At the r²SCAN level, B on Si's site at the C core of the basal 90° Shockley partial in SiC in P63mc (4H polytype, Burgers vector 1/3⟨1-100⟩, line along ⟨11-20⟩, glide plane (0001), core structure: glide set, with the single-period reconstruction, one defect per 12.3 Å of line) (remark: not checked against measurements) shows a 0/-1 charge-state transition energy at the dislocation core, referenced to the bulk valence band edge of 0.94 eV and a Fermi level above the bulk VBM at which the defect in the bulk changes between charge states 0 and -1 of 0.12 eV.